Calculated properties

Calculations on polar orthorhombic (Pca21) ZrO2 with Ce on 6.25% of the cation sites ((111) film at -1% biaxial strain, one quasi-random Zr30Ce2O64 cell) with r2SCAN+rVV10 yield a volume per cation site of 34.02 Å³, a mean polar displacement of the anions from their fluorite sites of 0.283 Å and a mean in-plane stress (positive if tensile) of -3.6 GPa.
With r2SCAN+rVV10, we obtain for oxygen-deficient antipolar Pbca ZrO₂ with cation fractions of 6.25% Gd and 3.12% Ge compensated by vacancies at 1.56% of the oxygen positions (unstressed, disorder represented by a single Zr₂₉Gd₂GeO₆₃ quasirandom cell) a volume per cation site of 33.89 Å³.
Calculations on Hf-substituted Al₀.₇₅Sc₀.₂₅N in the rocksalt structure (cation-site occupancy: 12.5% Hf, 4.17% compensating vacancies) (unstressed, disorder represented by a single Al₂₈Sc₁₂Hf₆N₄₈ quasirandom cell) with r2SCAN+rVV10 yield a volume per cation site of 19.25 Å³.
With r2SCAN+rVV10, we obtain for polar orthorhombic Hf₀.₅Zr₀.₅O₂ (space group 29) with cation-site Sr at 3.12% and compensating O vacancies on 1.56% of the O sublattice (zero external stress, single Zr₁₆Hf₁₅SrO₆₃ SQS cell, concerted ferroelectric switching by O migration across the cation layers via Pbcm) a volume per cation site (at the transition state) of 33.01 Å³ and a theoretical band gap (at the transition state) of 3.90 eV.
Calculations on polar orthorhombic (Pca21) HfO2 with Gd on 6.25% of the cation sites and compensating vacancies on 1.56% of the O sites ((001) film at -2% biaxial strain, one quasi-random Hf30Gd2O63 cell) with r2SCAN+rVV10 yield a volume per cation site of 32.67 Å³, a mean polar displacement of the anions from their fluorite sites of 0.286 Å and a mean in-plane stress (positive if tensile) of -9.9 GPa.
With r2SCAN+rVV10, we obtain for t-Hf₀.₅Zr₀.₅O₂:Co (P42/nmc) with 9.38% Co on the cation sublattice and 4.69% charge-compensating V_O on the O sublattice (unstressed, disorder represented by a single Zr₁₅Hf₁₄Co₃O₆₁ quasirandom cell) a volume per cation site of 32.99 Å³ and a net spin moment of the cell (from a start with parallel spins) of 9 μB.
Calculations on HfO₂ (polar orthorhombic, Pca2_1) co-doped with La on 6.25% and Y on 6.25% of cation sites, with charge-compensating vacancies on 3.12% of the O sublattice (zero external stress, single Hf₂₈La₂Y₂O₆₂ SQS cell, concerted ferroelectric switching by O migration across the cation layers via Pbcm) with r2SCAN+rVV10 yield a volume per cation site (at the transition state) of 33.62 Å³ and a theoretical band gap (at the transition state) of 3.99 eV.
Calculations on the P21/c monoclinic phase of ZrO₂ with Si dopants occupying 6.25% of cation sites (coherent with the (111) plane of the polar phase at -2% biaxial strain, in its own most stable orientation, one SQS supercell (Zr₃₀Si₂O₆₄)) with r2SCAN+rVV10 (remark: the monoclinic phase is strongly distorted) yield a volume per cation site of 34.81 Å³ and a mean in-plane stress (positive if tensile) of -1.6 GPa.
With r2SCAN+rVV10, we obtain for HfO₂ + 12.5 at.% Dy (cation basis), orthorhombic Pbca, antipolar, with 3.12% of O sites empty to balance the dopant charge (unstressed, disorder represented by a single Hf₂₈Dy₄O₆₂ quasirandom cell) a volume per cation site of 33.81 Å³.
With r2SCAN+rVV10, we obtain for t-ZrO₂:Gd (P42/nmc) with 6.25% Gd on the cation sublattice and 1.56% charge-compensating V_O on the O sublattice (coherent with the (111) plane of the polar phase at -3% biaxial strain, in its own most stable orientation, one SQS supercell (Zr₃₀Gd₂O₆₃)) (remark: the tetragonal cell is distorted, and is tetragonal only on average) a volume per cation site of 34.30 Å³ and a mean in-plane stress (positive if tensile) of -2.7 GPa.
Calculations on zinc blende GaN co-doped with 12.5% Mg and 12.5% Zr on the cation sites (unstressed, disorder represented by a single Ga₃₆Mg₆Zr₆N₄₈ quasirandom cell) with r2SCAN+rVV10 yield a volume per cation site of 23.97 Å³.
Calculations on tetragonal (P42/nmc) HfO2 with Zr on 50% of the cation sites, with the dopants filling adjacent cation planes in turn, normal to the polar phase's b axis (stress-free, Hf16Zr16O64 cell) with r2SCAN+rVV10 yield a volume per cation site of 33.26 Å³.
Calculations on antipolar orthorhombic (Pbca) Hf0.5Zr0.5O2 with Cr on 6.25% of the cation sites and compensating vacancies on 1.56% of the O sites (stress-free, one quasi-random Hf15Zr15Cr2O63 cell) with r2SCAN+rVV10 yield a volume per cation site of 32.99 Å³ and a net spin moment of the cell (from a start with parallel spins) of 6 μB.
Calculations on wz-GaN with a cation-site Y concentration of 33.3% ((0001) thin film under +2% biaxial strain, one quasirandom Ga₃₂Y₁₆N₄₈ supercell) with r2SCAN+rVV10 yield a volume per cation site of 26.96 Å³, a c/a ratio of 1.496, a mean internal parameter u of 0.4003 and a mean in-plane stress (positive if tensile) of 4.6 GPa.
Calculations on wurtzite AlN with Y on 33.3% of the cation sites ((0001) film at +1% biaxial strain, one quasi-random Al32Y16N48 cell) with r2SCAN+rVV10 yield a volume per cation site of 25.28 Å³, a c/a ratio of 1.513, a mean internal parameter u of 0.3981 and a mean in-plane stress (positive if tensile) of 2.5 GPa.
Calculations on wurtzite AlN with Lu on 8.33% of the cation sites ((0001) film at +1% biaxial strain, one quasi-random Al44Lu4N48 cell) with r2SCAN+rVV10 yield a volume per cation site of 21.88 Å³, a c/a ratio of 1.560, a mean internal parameter u of 0.3875 and a mean in-plane stress (positive if tensile) of 4.1 GPa.